## rutile GeO2 (space group P42/mnm), Ir on Ge's site, charge 0, spin 1/2, about D2h symmetry
r²SCAN on HSE06 geometries results
total net spin on germanium atoms: -0.01 electrons
total net spin on iridium atoms: 0.64 electrons
total net spin on oxygen atoms: 0.36 electrons